Relaxed structures from a DFT study of these cases:
- N on O's site with added H near the interface of amorphous Al2O3 on ZnO(11-20)
- N on O's site near the interface of amorphous Al2O3 on ZnO(11-20)

They can include metastable forms and reference structures, such as a clean host or a free molecule. Learned potentials proposed many of the starting structures, and made any amorphous part.

A periodic cell (Al50HNO138Zn64, charge +2), relaxed in r2SCAN:
254
Lattice="11.2082 0 0 0 10.4233 0 0 0 24.4161" pbc="T T T"
Zn 7.525 2.709 0.247
O 3.923 7.17 0.508
O 9.64 1.75 0.588
Zn 3.805 5.171 0.618
O 7.546 10.065 0.617
Zn 9.532 10.217 0.599
O 7.539 4.612 0.708
O 3.758 2.095 0.848
Zn 1.838 2.629 0.789
O 1.846 4.633 0.763
Zn 1.978 7.926 0.778
Zn 7.616 7.948 0.838
O 1.977 9.826 0.8
Zn 3.72 0.091 0.923
Zn 9.289 5.265 0.948
O 9.449 7.295 0.854
O 6.686 2.088 2.204
Zn 6.61 5.207 2.246
Zn 4.797 7.809 2.238
Zn 6.694 0.138 2.31
Zn 10.306 2.531 2.254
O 4.703 4.656 2.289
O 4.849 9.796 2.324
Zn 0.996 10.412 2.33
O 0.998 1.973 2.381
Zn 4.851 2.692 2.394
O 10.38 4.525 2.385
O 1.092 7.184 2.425
O 6.65 7.203 2.36
Zn 10.453 7.825 2.441
O 10.351 9.78 2.36
Zn 1.006 5.234 2.467
O 3.86 1.967 3.943
O 9.427 1.967 3.932
Zn 7.569 2.629 3.854
O 7.546 4.598 3.928
Zn 3.837 5.229 3.941
O 3.867 7.203 3.885
O 7.569 9.787 3.916
Zn 3.853 10.408 3.908
Zn 1.985 2.574 3.962
O 1.99 4.55 4.01
Zn 9.418 5.169 3.99
O 9.443 7.149 4
Zn 2.007 7.838 4.011
Zn 7.582 7.804 3.963
O 1.98 9.806 3.976
Zn 9.427 10.416 3.954
O 6.668 1.944 5.525
Zn 4.805 2.581 5.541
Zn 10.373 2.568 5.531
O 4.787 4.556 5.548
Zn 6.647 5.206 5.537
Zn 4.796 7.796 5.505
O 4.793 9.768 5.516
Zn 0.99 10.396 5.544
Zn 6.66 10.388 5.535
O 1.031 1.944 5.58
O 10.382 4.541 5.602
Zn 1.034 5.175 5.598
O 1.035 7.151 5.601
O 6.658 7.182 5.608
Zn 10.378 7.782 5.589
O 10.341 9.76 5.601
Zn 3.766 10.392 7.041
Zn 7.623 2.581 7.099
O 7.607 4.542 7.142
O 3.83 7.111 7.108
O 3.849 1.945 7.168
O 9.472 1.917 7.194
Zn 1.975 2.562 7.164
O 1.976 4.53 7.219
Zn 3.841 5.137 7.15
Zn 9.472 5.159 7.218
O 9.463 7.14 7.231
Zn 1.976 7.762 7.192
Zn 7.591 7.759 7.224
O 1.92 9.735 7.165
O 7.571 9.751 7.213
Zn 9.44 10.368 7.227
O 4.692 9.692 8.604
Zn 6.527 0.078 8.665
Zn 4.798 2.579 8.75
Zn 4.773 7.688 8.68
O 1.084 1.907 8.831
O 6.685 1.986 8.775
Zn 10.422 2.534 8.772
O 4.789 4.538 8.799
O 10.419 4.502 8.847
Zn 1.078 5.139 8.842
Zn 6.677 5.107 8.752
Zn 10.428 7.726 8.803
Zn 1.074 10.353 8.792
O 1.09 7.125 8.868
O 6.687 7.075 8.869
O 10.377 9.714 8.891
H 6.295 8.743 9.688
O 7.654 4.468 10.338
Zn 3.904 10.354 10.253
O 9.514 1.798 10.432
O 3.98 1.891 10.429
Zn 7.652 2.486 10.387
Zn 2.113 2.561 10.351
Zn 3.908 5.118 10.441
O 3.954 7.104 10.396
Zn 2.097 7.739 10.41
N 6.724 9.352 10.387
O 2.057 9.713 10.389
O 2.028 4.536 10.466
Zn 9.526 5.064 10.5
O 9.552 7.083 10.458
Zn 7.693 7.557 10.589
Zn 9.847 10.328 10.618
O 5.524 9.505 11.311
O 1.246 1.802 12.006
Zn 10.573 2.417 11.963
Zn 6.808 5.014 12.036
Zn 4.938 7.64 12.002
O 6.798 1.833 12.122
Zn 4.877 2.468 12.101
O 10.564 4.371 12.078
O 4.912 4.489 12.091
Zn 10.517 7.605 12.094
Zn 1.308 10.237 12.138
Zn 1.177 5.164 12.192
O 1.281 7.211 12.231
O 10.601 9.599 12.24
O 6.759 6.978 12.338
Zn 6.604 10.353 12.676
O 8.091 4.145 13.133
O 2.898 9.428 13.141
O 9.296 6.529 13.227
O 8.123 9.262 13.156
O 2.508 4.227 13.303
O 9.371 1.534 13.426
O 3.638 1.672 13.424
Al 2.095 2.519 13.44
O 3.836 6.791 13.396
Al 7.835 2.48 13.467
Al 2.393 7.787 13.548
Al 4.046 5.03 13.624
Al 7.912 7.55 13.603
Al 9.736 4.844 13.675
Al 9.646 9.961 13.932
Al 3.78 0.113 14.222
O 0.665 2.888 14.366
O 0.271 5.547 14.365
O 5.515 10.176 14.369
O 11.205 0.293 14.611
O 6.857 2.037 14.848
O 10.011 8.374 14.844
Al 10.469 1.978 14.858
O 4.938 4.194 14.875
O 1.447 8.167 15.047
O 9.578 3.694 15.084
Al 0.012 7.089 15.156
O 7.562 7.383 15.345
Al 6.828 0.335 15.445
Al 1.317 4.332 15.393
O 8.583 10.403 15.512
O 2.657 0.283 15.644
O 2.789 5.551 15.678
Al 1.048 9.857 15.73
O 2.488 3.019 16.025
Al 6.21 3.266 15.972
Al 3.815 4.151 16.312
O 6.901 4.909 16.264
O 4.994 7.762 16.325
Al 9.031 7.827 16.287
Al 6.343 6.583 16.438
O 10.183 1.82 16.609
O 10.354 6.691 16.635
Al 9.962 3.574 16.827
O 4.733 2.662 16.927
O 0.34 4.393 16.903
Al 3.215 1.576 16.961
Al 3.468 6.749 16.988
O 6.332 0.114 17.084
Al 9.486 0.202 17.115
O 11.173 9.761 17.206
O 7.339 2.792 17.358
O 4.573 5.386 17.484
O 1.756 6.828 17.721
O 8.77 8.841 17.683
Al 5.04 9.13 17.693
O 3.929 0.069 17.874
Al 7.449 4.636 17.946
Al 0.193 5.927 18.012
O 7.233 6.646 18.005
O 9.215 4.489 18.171
Al 7.043 1.317 18.257
O 3.912 7.881 18.432
O 2.147 1.59 18.462
O 8.688 0.767 18.624
O 2.812 4.155 18.885
Al 7.634 8.144 18.891
Al 11.136 9.043 18.877
Al 1.337 3.07 19.125
Al 4.523 4.544 19.085
O 10.701 7.323 19.13
Al 2.842 0.149 19.25
O 6.281 4.21 19.245
Al 2.384 7.653 19.166
O 6.176 9.146 19.16
O 1.661 9.244 19.315
O 10.87 2.415 19.354
O 0.419 4.772 19.43
Al 9.987 3.98 19.771
O 6.296 1.515 19.93
Al 9.7 1.287 20.104
O 10.404 9.973 20.181
O 8.655 2.807 20.309
Al 6.987 3.172 20.548
O 2.187 6.65 20.504
O 8.179 7.769 20.508
Al 5.752 10.294 20.479
Al 2.325 4.817 20.704
Al 9.813 6.988 20.665
O 3.945 10.318 20.675
O 4.195 4.759 20.818
O 1.774 3.049 20.89
O 9.493 5.259 20.925
O 6.885 4.419 21.824
O 11.047 7.691 21.77
O 6.666 9.677 21.856
O 1.388 0.169 22.016
O 10.141 1.178 21.969
Al 10.883 9.92 21.962
Al 5.292 5.107 22.138
O 5.463 6.868 22.143
Al 7.11 7.808 22.132
Al 1.645 1.973 22.221
Al 1.605 7.116 22.16
O 1.818 5.29 22.385
Al 3.142 10.125 22.355
Al 8.66 4.963 22.526
O 2.934 8.288 22.538
O 3.3 1.585 22.73
O 8.49 6.817 22.787
O 8.782 3.308 23.098
Al 10.108 2.268 23.373
Al 4.577 7.935 23.411
O 0.664 2.758 23.509
O 4.625 4.185 23.519
O 10.157 9.242 23.457
O 6.121 1.587 23.64
O 10.288 5.334 23.613
Al 10.212 7.388 23.575
O 4.517 9.821 23.582
Al 6.36 10.177 23.625
Al 4.55 2.409 23.682
Al 0.829 5.109 23.79
O 6.387 8.26 23.819
O 0.859 7.008 23.922

A periodic cell (Al50HNO138Zn64, charge +2), relaxed in r2SCAN:
254
Lattice="11.2082 0 0 0 10.4233 0 0 0 24.4161" pbc="T T T"
Zn 7.534 2.714 0.251
O 3.939 7.177 0.523
O 9.652 1.757 0.589
Zn 3.818 5.178 0.632
O 7.565 10.07 0.606
Zn 9.552 10.222 0.6
O 7.553 4.62 0.704
Zn 1.857 2.635 0.797
O 1.861 4.637 0.769
O 9.463 7.299 0.849
Zn 1.992 7.929 0.779
Zn 7.629 7.953 0.835
O 1.999 9.831 0.796
Zn 3.743 0.091 0.943
O 3.776 2.096 0.861
Zn 9.304 5.269 0.948
O 6.71 2.092 2.208
Zn 6.721 0.141 2.3
Zn 10.332 2.532 2.253
O 4.726 4.66 2.298
Zn 6.632 5.208 2.251
Zn 4.823 7.809 2.257
O 4.876 9.799 2.34
Zn 1.029 10.411 2.337
O 1.023 1.972 2.388
Zn 4.874 2.696 2.404
O 10.404 4.526 2.376
O 1.122 7.187 2.434
O 6.676 7.204 2.365
Zn 10.479 7.823 2.433
O 10.383 9.779 2.35
Zn 1.03 5.236 2.476
O 9.457 1.96 3.929
Zn 7.603 2.628 3.857
O 7.578 4.596 3.928
O 3.911 7.208 3.917
O 7.614 9.777 3.89
Zn 3.893 10.406 3.937
O 3.896 1.965 3.957
Zn 2.019 2.57 3.965
O 2.024 4.547 4.007
Zn 3.868 5.232 3.958
Zn 9.453 5.165 3.989
O 9.485 7.145 4.001
Zn 2.046 7.836 4.018
Zn 7.622 7.791 3.966
O 2.021 9.805 3.98
Zn 9.475 10.409 3.955
O 6.702 1.943 5.535
Zn 10.415 2.556 5.527
Zn 6.68 5.197 5.54
Zn 4.839 7.792 5.548
Zn 6.705 10.39 5.482
O 1.072 1.936 5.583
Zn 4.835 2.584 5.559
O 10.424 4.53 5.59
O 4.818 4.559 5.564
Zn 1.078 5.166 5.606
O 1.099 7.142 5.616
O 6.704 7.173 5.616
Zn 10.438 7.766 5.588
O 10.392 9.746 5.592
O 4.839 9.771 5.552
Zn 1.041 10.386 5.56
Zn 7.66 2.582 7.114
Zn 3.787 10.377 7.082
O 3.899 1.927 7.183
O 9.494 1.894 7.17
Zn 2.023 2.555 7.167
O 2.038 4.525 7.215
O 7.635 4.543 7.155
Zn 9.517 5.137 7.213
Zn 3.895 5.166 7.18
O 3.933 7.138 7.19
O 9.516 7.117 7.22
Zn 2.058 7.742 7.21
Zn 7.655 7.729 7.223
O 1.961 9.718 7.182
O 7.644 9.717 7.162
Zn 9.517 10.347 7.236
Zn 6.447 0.051 8.402
O 4.757 9.708 8.672
O 1.116 1.876 8.803
O 6.714 1.896 8.779
Zn 10.452 2.475 8.76
Zn 4.831 2.565 8.778
O 10.464 4.439 8.807
O 4.848 4.522 8.808
Zn 1.102 5.122 8.828
Zn 6.712 5.138 8.761
Zn 4.875 7.739 8.81
Zn 10.483 7.71 8.8
Zn 1.079 10.322 8.816
O 1.142 7.101 8.853
O 6.774 7.139 8.927
O 10.4 9.695 8.909
Zn 2.11 2.533 10.333
O 7.671 4.425 10.318
O 9.526 1.777 10.398
O 3.977 1.899 10.43
Zn 7.67 2.444 10.385
Zn 3.909 5.099 10.428
O 9.67 6.936 10.411
O 3.958 7.051 10.406
Zn 2.127 7.719 10.411
O 2.067 9.686 10.39
Zn 3.928 10.326 10.377
O 2.036 4.505 10.453
Zn 9.572 4.965 10.469
Zn 7.772 7.447 10.551
Zn 9.635 10.235 10.626
H 7.11 9.588 11.153
N 8.066 9.277 11.369
O 5.255 9.487 11.476
Zn 10.572 2.354 11.921
O 1.246 1.783 11.994
Zn 6.795 4.963 12.004
Zn 10.548 7.583 12.025
Zn 4.917 7.685 12.025
O 6.757 1.858 12.132
Zn 4.812 2.513 12.1
O 10.584 4.305 12.072
O 4.891 4.492 12.101
Zn 1.288 10.209 12.116
Zn 1.178 5.143 12.162
O 1.291 7.172 12.229
O 6.738 6.906 12.311
O 10.635 9.562 12.281
Zn 6.136 0.103 12.722
O 8.049 9.244 12.897
O 8.094 4.117 13.104
O 9.306 6.492 13.178
O 2.779 9.438 13.234
O 2.493 4.219 13.309
O 9.361 1.492 13.41
Al 2.071 2.514 13.418
O 3.815 6.799 13.423
O 3.613 1.663 13.455
Al 7.833 2.459 13.467
Al 7.894 7.454 13.542
Al 9.742 4.804 13.638
Al 4.024 5.043 13.625
Al 2.353 7.769 13.572
Al 9.686 9.973 13.871
Al 3.682 0.109 14.279
O 0.664 2.861 14.383
O 0.238 5.521 14.354
O 5.421 10.186 14.487
O 11.174 0.282 14.648
O 6.834 2.038 14.845
O 9.904 8.355 14.759
Al 10.454 1.966 14.852
O 4.907 4.195 14.879
O 9.553 3.661 15.055
Al 11.134 7.073 15.101
O 1.364 8.14 15.062
O 7.494 7.389 15.274
Al 1.291 4.324 15.397
O 8.512 10.339 15.417
Al 6.781 0.355 15.475
O 2.598 0.285 15.71
O 2.758 5.547 15.687
Al 1.012 9.834 15.752
Al 6.183 3.273 15.965
O 2.451 3.029 16.085
O 6.881 4.916 16.243
Al 8.956 7.835 16.239
Al 3.789 4.152 16.317
O 4.956 7.771 16.331
Al 6.293 6.582 16.41
O 10.1 1.796 16.59
O 10.287 6.71 16.599
Al 9.909 3.559 16.811
O 4.715 2.664 16.932
O 0.278 4.399 16.879
Al 3.187 1.585 16.997
Al 3.427 6.746 16.99
O 6.329 0.134 17.119
Al 9.424 0.17 17.088
O 11.116 9.744 17.208
O 7.324 2.806 17.349
O 4.555 5.392 17.481
O 8.694 8.852 17.631
O 1.714 6.829 17.721
Al 5.007 9.124 17.71
O 3.917 0.075 17.9
Al 7.425 4.655 17.931
Al 0.14 5.933 17.984
O 7.21 6.657 17.967
O 9.185 4.497 18.157
Al 7.034 1.341 18.272
O 3.875 7.873 18.436
O 2.137 1.601 18.506
O 8.671 0.758 18.62
O 2.799 4.175 18.91
Al 7.605 8.143 18.877
Al 11.116 9.049 18.882
Al 1.317 3.092 19.139
Al 4.514 4.558 19.088
O 10.658 7.333 19.115
O 6.272 4.223 19.242
Al 2.346 7.645 19.166
O 6.145 9.132 19.169
Al 2.826 0.149 19.275
O 10.854 2.421 19.343
O 1.639 9.245 19.317
O 0.383 4.78 19.4
Al 9.966 3.985 19.754
O 6.28 1.526 19.938
Al 9.689 1.292 20.095
O 10.387 9.977 20.188
O 8.638 2.807 20.296
Al 6.975 3.185 20.549
O 2.175 6.648 20.512
O 8.159 7.764 20.491
Al 5.741 10.297 20.482
Al 2.344 4.823 20.727
Al 9.796 6.987 20.666
O 3.936 10.319 20.692
O 4.204 4.761 20.828
O 1.749 3.074 20.905
O 9.478 5.257 20.918
O 6.886 4.427 21.826
O 11.043 7.676 21.767
O 6.667 9.682 21.852
O 1.389 0.18 22.017
O 10.149 1.197 21.965
Al 10.883 9.942 21.962
O 5.461 6.874 22.15
Al 7.108 7.814 22.127
Al 1.643 1.985 22.229
Al 5.296 5.114 22.151
Al 1.605 7.119 22.171
O 1.844 5.298 22.406
Al 3.14 10.131 22.374
Al 8.662 4.966 22.526
O 2.933 8.293 22.553
O 3.299 1.596 22.74
O 8.497 6.827 22.775
O 8.781 3.311 23.096
Al 10.114 2.281 23.375
Al 4.582 7.942 23.421
O 0.668 2.775 23.52
O 4.633 4.189 23.531
O 10.167 9.249 23.451
O 6.128 1.592 23.642
O 10.295 5.335 23.605
Al 10.221 7.392 23.567
O 4.525 9.828 23.589
Al 6.369 10.183 23.622
Al 4.557 2.412 23.691
Al 0.837 5.105 23.797
O 6.396 8.265 23.819
O 0.861 7.012 23.929

A periodic cell (Al50HNO138Zn64, charge +2), relaxed in r2SCAN:
254
Lattice="11.2082 0 0 0 10.4233 0 0 0 24.4161" pbc="T T T"
Zn 7.524 2.719 0.244
O 3.932 7.178 0.521
O 9.652 1.755 0.588
Zn 3.811 5.178 0.623
O 7.554 10.071 0.604
Zn 9.544 10.222 0.598
O 7.542 4.62 0.715
Zn 1.844 2.633 0.788
O 1.85 4.637 0.763
Zn 1.982 7.931 0.775
Zn 7.62 7.955 0.835
O 1.989 9.831 0.813
Zn 3.733 0.095 0.936
O 3.766 2.101 0.857
Zn 9.294 5.272 0.948
O 9.455 7.303 0.852
O 6.695 2.104 2.211
Zn 1.012 -0.001 2.343
Zn 6.707 0.154 2.291
Zn 10.316 2.542 2.252
O 4.709 4.671 2.299
Zn 6.617 5.221 2.253
Zn 4.806 7.822 2.252
O 4.859 9.812 2.349
O 1.01 1.985 2.388
Zn 4.857 2.707 2.402
O 10.386 4.538 2.388
O 1.105 7.197 2.433
O 6.661 7.218 2.369
Zn 10.462 7.834 2.44
O 10.366 9.791 2.36
Zn 1.014 5.245 2.467
Zn 3.869 0.005 3.937
O 9.439 1.982 3.934
Zn 7.585 2.653 3.855
O 7.556 4.622 3.941
O 3.887 7.23 3.913
O 7.595 9.799 3.889
Zn 9.457 0.008 3.961
O 3.875 1.987 3.96
Zn 1.997 2.593 3.965
O 2 4.571 4.013
Zn 9.434 5.189 3.996
Zn 3.845 5.252 3.952
O 9.462 7.169 4.012
Zn 7.599 7.813 3.972
Zn 2.02 7.854 4.019
O 1.999 9.824 3.995
Zn 6.677 0.007 5.465
O 6.679 1.982 5.539
Zn 10.392 2.588 5.533
Zn 6.653 5.23 5.547
Zn 4.81 7.826 5.536
O 1.051 1.967 5.588
Zn 4.809 2.614 5.561
O 4.79 4.59 5.567
O 10.396 4.563 5.607
Zn 1.051 5.196 5.609
O 1.065 7.174 5.619
O 6.672 7.208 5.628
Zn 10.403 7.801 5.604
O 4.81 9.806 5.569
O 10.367 9.783 5.612
Zn 1.019 10.417 5.57
Zn 7.638 2.649 7.111
O 7.61 9.757 7.14
Zn 3.762 10.408 7.095
O 9.466 1.945 7.179
O 3.876 1.959 7.196
Zn 1.994 2.588 7.176
O 2.007 4.559 7.226
O 7.602 4.608 7.177
Zn 3.86 5.203 7.174
Zn 9.492 5.181 7.23
O 3.877 7.182 7.173
O 9.481 7.161 7.237
Zn 1.995 7.786 7.221
Zn 7.621 7.773 7.237
O 1.932 9.765 7.212
Zn 9.477 10.396 7.249
Zn 6.434 0.127 8.363
O 4.76 9.751 8.725
O 1.078 1.919 8.809
O 6.686 1.958 8.771
Zn 10.408 2.53 8.784
Zn 4.82 2.649 8.766
O 10.42 4.499 8.84
O 4.837 4.601 8.805
Zn 1.06 5.167 8.833
Zn 6.709 5.231 8.799
Zn 4.818 7.74 8.774
Zn 10.415 7.759 8.842
Zn 0.96 10.366 8.81
O 1.081 7.145 8.861
O 10.303 9.741 8.943
O 6.737 7.241 8.97
Zn 3.7 0.067 10.248
Zn 2.048 2.609 10.343
O 7.651 4.474 10.329
O 9.503 1.806 10.404
O 3.939 1.988 10.414
Zn 7.664 2.499 10.376
Zn 3.887 5.112 10.441
O 3.926 7.078 10.402
Zn 2.08 7.733 10.422
O 1.964 9.699 10.366
O 2.005 4.566 10.457
Zn 9.532 5.056 10.51
O 9.566 7.033 10.456
Zn 7.708 7.738 10.591
H 5.56 9.291 10.643
Zn 9.52 10.245 10.702
O 5.002 9.476 11.415
N 7.891 9.484 11.532
Zn 10.553 2.368 11.928
O 1.237 1.8 11.991
Zn 6.798 4.993 12.022
O 6.725 1.939 12.092
Zn 4.814 2.539 12.117
O 10.568 4.325 12.081
O 4.881 4.535 12.109
Zn 4.871 7.566 12.061
Zn 10.509 7.608 12.069
Zn 1.271 10.23 12.135
Zn 1.159 5.156 12.201
O 1.27 7.185 12.238
O 6.707 6.944 12.345
O 10.653 9.576 12.29
Zn 6.402 0.015 12.419
O 8.226 9.128 13.036
O 8.087 4.134 13.135
O 9.314 6.476 13.22
O 2.809 9.432 13.187
O 2.493 4.204 13.299
O 9.356 1.507 13.412
O 3.618 1.66 13.42
Al 2.072 2.501 13.428
Al 7.817 2.466 13.442
O 3.783 6.785 13.461
Al 7.895 7.419 13.578
Al 2.343 7.786 13.566
Al 9.745 4.8 13.669
Al 4.008 5.029 13.658
Al 9.724 9.927 13.906
Al 3.774 0.094 14.199
O 5.538 10.168 14.244
O 0.662 2.857 14.386
O 0.272 5.514 14.38
O 0.006 0.286 14.642
O 6.851 2.023 14.832
O 9.996 8.34 14.836
Al 10.449 1.961 14.852
O 4.922 4.174 14.88
O 9.575 3.67 15.087
O 1.425 8.138 15.085
Al 11.203 7.056 15.16
O 7.538 7.361 15.315
Al 6.817 0.307 15.371
Al 1.306 4.297 15.411
O 8.565 10.34 15.432
O 2.685 0.255 15.662
O 2.78 5.518 15.686
Al 1.062 9.841 15.745
Al 6.207 3.249 15.959
O 2.483 2.997 16.051
Al 3.81 4.129 16.326
O 6.894 4.896 16.252
O 4.98 7.755 16.308
Al 9.008 7.795 16.267
Al 6.317 6.563 16.428
O 10.133 1.784 16.597
O 10.329 6.66 16.635
Al 9.942 3.539 16.834
O 4.738 2.648 16.936
O 0.326 4.356 16.923
O 6.322 0.096 17.021
Al 3.221 1.558 16.969
Al 3.45 6.736 16.976
Al 9.456 0.158 17.082
O 11.161 9.743 17.206
O 7.339 2.783 17.348
O 4.575 5.386 17.479
O 8.744 8.829 17.646
O 1.742 6.809 17.722
Al 5.033 9.121 17.674
O 3.945 0.07 17.9
Al 7.442 4.625 17.934
Al 0.175 5.911 18.012
O 7.227 6.641 17.984
Al 7.024 1.295 18.222
O 9.206 4.479 18.171
O 3.899 7.875 18.413
O 2.142 1.576 18.467
O 8.668 0.74 18.603
O 2.808 4.15 18.874
Al 7.626 8.137 18.874
Al 11.135 9.039 18.875
Al 1.33 3.063 19.109
Al 4.519 4.542 19.082
O 10.687 7.32 19.127
O 6.173 9.148 19.136
O 6.276 4.207 19.236
Al 2.377 7.644 19.157
Al 2.84 0.142 19.261
O 10.858 2.412 19.329
O 1.659 9.236 19.315
O 0.415 4.769 19.441
Al 9.98 3.973 19.769
O 6.287 1.507 19.905
Al 9.689 1.278 20.079
O 10.399 9.97 20.177
O 8.65 2.795 20.303
Al 6.98 3.162 20.532
O 2.19 6.65 20.503
O 8.167 7.764 20.494
Al 5.747 10.29 20.463
Al 2.311 4.814 20.694
Al 9.803 6.984 20.664
O 3.943 10.312 20.684
O 4.186 4.754 20.813
O 1.767 3.042 20.878
O 9.483 5.253 20.92
O 6.878 4.407 21.815
O 11.043 7.68 21.768
O 6.659 9.676 21.844
O 1.389 0.168 22.016
O 10.146 1.186 21.96
Al 10.882 9.93 21.958
Al 5.287 5.102 22.131
O 5.461 6.864 22.145
Al 7.106 7.807 22.124
Al 1.643 1.974 22.217
Al 1.605 7.113 22.158
O 1.812 5.285 22.379
Al 3.142 10.125 22.363
Al 8.654 4.961 22.52
O 2.935 8.286 22.547
O 3.297 1.587 22.736
O 8.49 6.818 22.777
O 8.78 3.31 23.101
Al 10.11 2.272 23.369
Al 4.58 7.935 23.416
O 0.666 2.766 23.507
O 4.623 4.188 23.522
O 10.161 9.245 23.452
O 6.121 1.591 23.64
O 10.287 5.337 23.611
Al 10.216 7.389 23.569
O 4.52 9.823 23.59
Al 6.362 10.18 23.615
Al 4.549 2.412 23.685
Al 0.829 5.104 23.788
O 6.393 8.262 23.814
O 0.862 7.007 23.923
